According to r²SCAN+rVV10, C17H19NO3 (No. 4) has a Bader partial charge averaged over C sites of 0.17 e, a Bader partial charge averaged over H sites of 0.11 e, a Bader partial charge averaged over O sites of -1.20 e and a Bader partial charge averaged over N sites of -1.32 e.
At the r2SCAN level, Ga4Ag2Sc3 (No. 12) shows a Bader partial charge averaged over Sc sites of 1.51 e, a Bader partial charge averaged over Ag sites of -0.99 e and a Bader partial charge averaged over Ga sites of -0.64 e.
According to r2SCAN, RuAc2LiO6 (No. 12) has a Bader partial charge averaged over Li sites of 0.90 e, a Bader partial charge averaged over Ac sites of 2.29 e, a Bader partial charge averaged over Ru sites of 2.05 e and a Bader partial charge averaged over O sites of -1.26 e.
At the r2SCAN level, Rh6NbSc (No. 225) shows a Bader partial charge averaged over Sc sites of 1.61 e, a Bader partial charge averaged over Nb sites of 1.45 e and a Bader partial charge averaged over Rh sites of -0.51 e.
At the r2SCAN level, FeCeH5 (No. 71) shows a Bader partial charge averaged over Ce sites of 1.87 e, a Bader partial charge averaged over Fe sites of 0.46 e and a Bader partial charge averaged over H sites of -0.47 e.
At the r²SCAN+rVV10 level, Pu2PaRb3S6 (No. 12) shows a Bader partial charge averaged over Rb sites of 0.79 e, a Bader partial charge averaged over Pa sites of 2.18 e, a Bader partial charge averaged over Pu sites of 1.70 e and a Bader partial charge averaged over S sites of -1.33 e.
According to r2SCAN, AlAuCuZr (No. 186) has a Bader partial charge averaged over Zr sites of 1.69 e, a Bader partial charge averaged over Cu sites of -0.90 e, a Bader partial charge averaged over Au sites of -2.13 e and a Bader partial charge averaged over Al sites of 1.34 e.
According to r2SCAN, Al2Au2Ag (No. 2) has a Bader partial charge averaged over Ag sites of -0.32 e, a Bader partial charge averaged over Au sites of -1.52 e and a Bader partial charge averaged over Al sites of 1.69 e.
At the r2SCAN level, SnTi3H (No. 221) shows a Bader partial charge averaged over Ti sites of 0.87 e, a Bader partial charge averaged over Sn sites of -1.74 e and a Bader partial charge averaged over H sites of -0.86 e.
At the r2SCAN level, Ba2YCu3O7 (Pmmm) shows a Bader partial charge averaged over Ba sites of 1.55 e, a Bader partial charge averaged over Y sites of 2.25 e, a Bader partial charge averaged over Cu sites of 1.11 e and a Bader partial charge averaged over O sites of -1.24 e.
At the r2SCAN level, Al2ZnCo3 (No. 123) shows a Bader partial charge averaged over Co sites of -1.40 e, a Bader partial charge averaged over Zn sites of 0.15 e and a Bader partial charge averaged over Al sites of 2.03 e.
At the r²SCAN+rVV10 level, Ga2Mg2Te5 (No. 164) shows a Bader partial charge averaged over Mg sites of 1.64 e, a Bader partial charge averaged over Ga sites of 0.70 e and a Bader partial charge averaged over Te sites of -0.94 e.